Computed values

elementary step BF(ads) + H(ads) → HF(ads) + B(ads) on Ir(100); rev-vdW-DF2; B–F distance in the transition state, breaking bond: 1.67 angstrom; TS F···H distance (bond formation): 1.07 angstrom; imaginary frequency of the transition state (magnitude, rigid slab): 603 1/cm; total net Bader charge of the adsorbed species in the TS geometry: 0.35 e; ZPE correction to the forward barrier: -0.03 eV
a (110) superlattice of perovskite SrTiO3 and CaTiO3, 3 and 1 cation planes in turn, stress-free, space group Pnc2; r2SCAN+rVV10 (remark: not checked against measurements); average Sr–ligand bond length: 2.702 angstrom; minimum bond length around Sr: 2.503 angstrom; ECoN(Sr): 10.8; largest Sr displacement magnitude u_max from ideal positions: 0.13 angstrom; average Ca–ligand bond length: 2.547 angstrom; minimum bond length around Ca: 2.385 angstrom
bixbyite diindium trioxide in Ia-3, P_O, charge +3, P relaxed off the site, like an interstitial beside a vacancy, no free-carrier scattering, 1e20 defects/cm³; HSE06 (partly with r2SCAN force constants) + T-matrix and Boltzmann transport (remark: the same calculation in r2SCAN missed its lab check on dopants that give free carriers; the defect's scattering is probably a little low); average phonon-defect relaxation rate 1/τ at 0.5 THz, force-constant change only: 0.30 ns⁻¹; average phonon-defect relaxation rate 1/τ at 1 THz, force-constant change only: 5.8 ns⁻¹; average phonon-defect relaxation rate 1/τ at 1.5 THz, force-constant change only: 50 ns⁻¹; average phonon-defect relaxation rate 1/τ at 2 THz, force-constant change only: 200 ns⁻¹; average phonon-defect relaxation rate 1/τ at 3 THz, force-constant change only: 180 ns⁻¹; average phonon-defect relaxation rate 1/τ at 4 THz, force-constant change only: 170 ns⁻¹
gallium mononitride (GaN), Si_Ga-Zn_Ga, charge 0, atom: N with 1 Si at 1.74 Å, 2 Ga at 1.96 to 1.97 Å and 1 Zn at 2.10 Å, 1.7 Å from the defect; HSE06 ΔSCF on r2SCAN geometries (remark: such values missed their lab check); N 1s core-level shift relative to the perfect crystal: 0.04 eV
monoclinic HfO2(-111) fluorinated to 18.3 F atoms/nm², S atom (bonded to H and C, and to Hf of the surface) of intact adsorbed BuSH, coverage 0.76 per nm²; PBEsol ΔSCF on r2SCAN+rVV10 geometries (remark: not checked against measurements; the surface is metastable, as it has a lower form; a bond of the surface opens); core-level S 2p3/2 binding-energy shift (relative to S bonded to H and C in gaseous BuSH): 0.61 eV
oxidation of the Ge-Ge bond of cluster-model germanium, Ge(GeH3)3-GeH3, by H2O2 with added NH3 in water, 3 further explicit waters, etchant at 1 mol/L, its parts already together, one-step oxidation; ωB97M-V/C-PCM//B3LYP-D4 (remark: this method missed its lab check; probably too high, as this functional overestimates saddles with a long O-O bond; ωB97M-V's barriers for Ge and SiGe are far above those from measured etch rates); ΔG‡ at 25 °C (maximum rise in G from the reactants or any prior minimum): 155.6 kJ/mol; per-bond log10 TST rate (rate in s⁻¹) for 1 M preassociated etchant at T = 25 °C: -14.5
Ge(111) surface with each topmost Ge atom bonded to one H atom, etch step (*Ge)2Ge(OH)2 + HF(g) → (*Ge)GeF(OH)2 + *GeH (HF breaking the Ge-Ge back bond; once the site has reacted with 1 H2O), 1.25 nm² cell; rev-vdW-DF2//r2SCAN+rVV10 (remark: not checked against measurements); pre-reaction adsorption energy (negative = favorable): -0.59 eV; reaction energy ΔE_r (product relative to isolated reactants): -0.03 eV; net energy change from non-interacting reactants to product at the preferred site among those tested: -0.06 eV
pristine (101) facet of anatase TiO2, I atom (in H2ISi; bonded to Si, and to Ti of the surface) of reacted SiH2I2 (split into H2ISi (on O and Ti) and I (on Ti)), coverage 0.86 per nm²; PBEsol ΔSCF on r2SCAN+rVV10 geometries (remark: not checked against measurements; other products may be lower); E_B(I 3d5/2) − E_B(I 3d5/2, I bonded to Si in SiH2I2 gas): -1.04 eV
interstitial O near the a-Al2O3/a-InGaZnO4 interface, 2.3 Å into the amorphous Al2O3 from interface 1, bonded to 1 Al + 1 In + 1 O at charge +1, bonded to 2 Al + 1 In at charge -2; HSE (remark: one site in one model; includes a wider rearrangement of the stack; the defect moves or rebonds away from this site; not converged with the cell's size; its depth differs with its charge; this method missed its lab check); effective correlation energy U for defect charge q = -1: -0.34 eV
solid Al2(NHtBu)2Cl4, molecular crystal, space group P21/c, 2 formula units per primitive cell, hypothetical packing copied from the Ga analogue; r2SCAN+rVV10//rev-vdW-DF2 (remark: the same calculation in rev-vdW-DF2 missed its lab check on differences between like compounds; melting and decomposition are ignored; a very soft mode may overstate the entropy and pressure); log10 of the 100 °C saturation vapor pressure in Pa: 0.3
Ge-substituted InN (P63mc, In-site dopant fraction 2.78%, dopant density 8.9×10²⁰ cm⁻³), periodic array of neutral dopants, at the undoped r2SCAN lattice, no spin-orbit coupling; HSE06 on r2SCAN geometries (remark: this method missed its lab check); Drude effective mass in the c direction of the dopant-free host with the same number of electrons in rigid bands: 0.361 mₑ; basal-plane (⊥ c) electron conductivity mass of the pristine host under equivalent rigid-band n-type doping: 0.396 mₑ
titanium(IV) carbide (TiC) in Fm-3m, nitrogen trapped by the titanium vacancy, N next to 5 Ti, host C displaced off the lattice sites, including the vacancy's formation, N taken from N2 gas, removed Ti referred to the pure element; RPBE on rescaled r2SCAN geometries (remark: not checked against measurements); heat of solution without zero-point correction: 3.93 eV; E_sol incl. r2SCAN ZPE: 3.95 eV
Mo in Im-3m, kink in the step along [-111] on the (211) surface, unreconstructed, from the vicinal (15 5 8) surface with kinks 8.1 Å apart and terraces 10.6 Å wide, for the Mo atom with 11 neighbours within 3.25 Å; GGA-PBEsol; displacement u_⊥ from the bulk lattice site (normal to the vicinal plane, positive outwards): -0.04 angstrom; mean bond strain with respect to the bulk crystal: -1.1 %; centre of the occupied d band (ε_d − E_F): -2.36 eV
amorphous In-Ga-Zn oxide (In:Ga:Zn = 1:4:1), O atom (neighbours Ga at 1.80 Å (which has 4 O), Zn at 1.89 Å (4 O), In at 2.19 Å (6 O); 3.69 Å from the defect) at interstitial H (charge -1; as H on metal; nearest metals Zn at 1.7 Å, In at 1.8 Å, Ga at 2.8 Å, Ga at 2.9 Å and Ga at 3.4 Å); r²SCAN (remark: not checked against measurements; a learned potential made the glass; usually not the lowest form at this charge; without the cell's charged background, about 0.2 eV higher per unit of positive charge; with the core hole its sign may differ); O 1s binding energy shift in the initial-state approximation, relative to the O mean in the pristine film: -0.60 eV; O 1s binding energy shift without final-state effects, relative to the same atom in the absence of the defect: 0.50 eV
surface reaction MoF6_ad → MoF5_ad + F_ad on Si-terminated MoSi2(112) (tetragonal phase) in the presence of 19.4 coadsorbed Mo per nm², 1.24 nm² cell; r2SCAN+rVV10//rev-vdW-DF2 (remark: the same calculation in rev-vdW-DF2 missed its lab check on clean surfaces' barriers; it binds differently on the clean surface; the clean surface's value is doubtful; further bonds break past the saddle); coverage-induced shift of the transition-state energy from its clean-surface value, both relative to the gas phase: -3.57 eV
Zr adatom on Os(0001); r2SCAN+rVV10 (remark: this method missed its lab check on barriers); surface migration energy by the hopping mechanism, easiest direction: 0.431 eV
free-standing wurtzite (P6_3mc) AlN(0001) slab with 6 cation layers, 2×2 cell, with 1 × (Cl⁻ added on the positive face and H⁺ added on the negative face) per 33 Å² cell, faces named by its polarization as cut; r2SCAN+rVV10 (remark: not checked against measurements; the film left that phase as it relaxed, and what it became depends on the search); effective co-ordination number of cation layer 1, counting inwards from the face with positive bound polarisation charge: 3.5; effective co-ordination number of cation layer 2, counting inwards from the face with positive bound polarisation charge: 3.9; effective co-ordination number of cation layer 3, counting inwards from the face with positive bound polarisation charge: 3.9; effective co-ordination number of cation layer 4, counting inwards from the face with positive bound polarisation charge: 4.0; effective co-ordination number of cation layer 5, counting inwards from the face with positive bound polarisation charge: 3.9; effective co-ordination number of cation layer 6, counting inwards from the face with positive bound polarisation charge: 3.7
a Ga vacancy with added 2 H near the interface of Si3N4 on the polar faces of Al0.25Ga0.75N, 3.2 Å into the Al0.25Ga0.75N from interface 1, the metal face, (0001), of Al0.25Ga0.75N against Si3N4; r²SCAN (remark: one site in one model; this method missed its lab check); N–H interatomic distance, q = -1: 1.025 angstrom; harmonic N-H stretching-mode wavenumber (q = -1): 3358 1/cm; anharmonic nitrogen-hydrogen stretching wavenumber, charge -1: 3189 1/cm; harmonic N-D stretching-mode wavenumber in the -1 charge state: 2454 1/cm; anharmonic N-D stretch wavenumber at charge state -1: 2363 1/cm
Zn4SeS3 in P-43m, Nb on Zn's site, an ordered alloy; r²SCAN; nearest-neighbor Nb-S distance (charge state +2): 2.37 angstrom; niobium displacement from the lattice site in the +2 charge state: 0.05 angstrom; nearest-neighbor Nb-S distance (charge state +1): 2.45 angstrom; niobium displacement from the lattice site in the +1 charge state: 0.04 angstrom; nearest-neighbor Nb-S distance (charge state 0): 2.43 angstrom; niobium displacement from the lattice site in the 0 charge state: 0.34 angstrom
the second intermediate in the aqueous cleavage of the Si-N bond of SiF3-N(CH3)2 (a cluster model of SiCN) by HF, 3 further explicit waters, etchant at 1 mol/L, associative path; at this point: adduct; B3LYP-D4/C-PCM; Si–N_LG distance (LG: leaving group): 1.926 angstrom
formation of Ta(CH3O)4(NH2)* and CH3OH* from Ta(CH3O)5(NH2)* and H* on the nitrogen-terminated (10-11) facet of ε-TaN; harmonic transition-state theory on rev-vdW-DF2 (remark: this method missed its lab check on barriers; a bond is so stretched that an adsorbate may be little more than its pieces); log10 of the site-normalized backward rate constant in s⁻¹ at unit coverages, 300 °C: -5.7
gaseous TeHBr, name: bromohydridotellurium; binary-encounter-Bethe (BEB) theory on G0W0 levels//ωB97X-D3(BJ) (remark: not checked against measurements); electron energy at the ionization cross section maximum: 54 eV
aluminium antimonide (AlSb) in F-43m, (100) face, 18.5 Å slab, with a stepped cut in a cell of 6.18 × 6.18 Å; r²SCAN (remark: the clean faces are a reconstruction, which may need heat to form; may depend on the slab's thickness; may be a surface state); ionization potential (IP) of the highest occupied state: 5.14 eV
the aqueous cleavage of the Si-N bond of Si(NH2)2(OH)-NHSiH3 (a cluster model of silicon nitride) by OH⁻, 6 further explicit waters, etchant at 1 mol/L, associative path; PBE0-D3(BJ)/SMD//B3LYP-D4 (remark: this method missed its lab check); complexation free energy at 25 °C (reactant complex minus separated reactants): -8.5 kJ/mol; Gibbs energy of activation for TS1 measured from the separated reactants (Si-O formation and H transfer, 25 °C): 52.8 kJ/mol; Gibbs free energy of the first intermediate (adduct) relative to the separated reactants at 25 °C: 15.2 kJ/mol; ΔG of TS2 vs. separated reactants (H transfer, 25 °C): 31.7 kJ/mol; G_rel of intermediate 2 (adduct, 25 °C, reference: reactants at infinite separation): -0.4 kJ/mol; G(INT3, adduct) − G(separated reactants) at 25 °C: -6.6 kJ/mol
an extra Ir atom in amorphous Na2Si2O5, charge +2, mean over cells; r²SCAN (remark: not checked against measurements; a learned potential made the glass; a lower path may be missing); diffusion barrier for 10 Å of travel starting at the global-minimum site: 3.24 eV
gallium monophosphide (GaP), Si_P, charge 0, spin 1/2, about Cs symmetry, nucleus: P with 4 Ga at 2.36 to 2.39 Å, 3.82 Å from the atom with the most spin, mean of 2 alike; r2SCAN on HSE06 geometries (remark: probably depends on the cell's size; sensitive to the k-mesh; the isotropic part lacks core polarization); isotropic hfcc a(³¹P): 31.7 MHz; ³¹P anisotropic hyperfine coupling constant b (A∥ = a + 2b): 18.9 MHz
wurtzite Al0.67Sc0.33N(0001) capacitor with short-circuited Pt(111) electrodes, 8 cation planes thick, ordered alloy with zigzag chains of the rarer cation, fcc Pt strained to fit the film, abrupt single-domain model, with 1 N removed and 1 O added for each outermost cation at its top interface, polarized toward the top interface; r2SCAN+rVV10 (remark: not checked against measurements; a band edge is near the Fermi level in r2SCAN+rVV10, so carriers may spill into the film); out-of-plane E-field in the film (negative if depolarizing): -9.6 MV/cm
short-circuited RuO2(100)/Pca2_1-Hf0.5Zr0.5O2(001)/RuO2(100) heterostructure with each electrode terminated by its O plane, 8 cation planes thick, ordered alloy, rutile RuO2 strained to fit the film, abrupt single-domain model, polarization counted from cubic fluorite, with 1 O removed for each outermost cation at its top interface; LDA on r2SCAN+rVV10 geometries (remark: not checked against measurements; an electrode reconstructed; sensitive to spin; such voltages were far off in lab checks, mostly with the wrong sign); (φ_n^top − φ_n^bottom)/e at zero displacement field: -0.38 V
clean TiN(100) slab, In atom (in C2H6In; bonded to 2 C, and to N and Ti of the surface) of the adsorbed product of the step InMe3 → InMe2* + Me*, coverage 0.86 per nm²; PBEsol ΔSCF on r2SCAN+rVV10 geometries (remark: its lab check passed, but had no case like this; its calibration, in a metal, may not carry over; the product may have lower forms); BE(In 3d5/2) relative to the Fermi edge with single-line experimental calibration: 443.67 eV
silicon carbodiimide nitride (Si2CN4) in Aea2, Na_Si; r2SCAN with HSE06 band edges (remark: an unsure finite-size correction; such peaks were too low in GaN); luminescence band maximum for radiative capture of an electron by the defect with charge -2: 2.14 eV
(101)-oriented α-cristobalite SiO2 with a single-silanol surface concentration of 4.9 × 10¹⁴ cm⁻², Si atom (in a molecule with no bond to the surface; bonded to N and 3 C) of intact adsorbed SiMe3(NH2), coverage 0.61 per nm²; HSE06 ΔSCF on r2SCAN+rVV10 geometries (remark: its lab check passed, but had no case like this); binding energy E_b of the silicon 2p3/2 level with respect to the vacuum level of the surface without adsorbates (calibrated to one measured line): 106.15 eV; ΔE_B(Si 2p3/2) relative to the substrate line: -2.54 eV
amorphous Al2O3 bearing 7.2 fluorine atoms per square nanometer, C atom (bonded to O and W; one of 6 alike) of intact adsorbed W(CO)6, coverage 0.90 per nm²; r2SCAN+rVV10 (remark: one small patch, and a learned potential made the glass; the surface is metastable, as it has a lower form); interatomic distance between bonded C and O atoms: 1.14 angstrom; interatomic distance between bonded C and W atoms: 2.04 angstrom; vertical position with respect to the top non-H surface atom prior to adsorption: 3.3 angstrom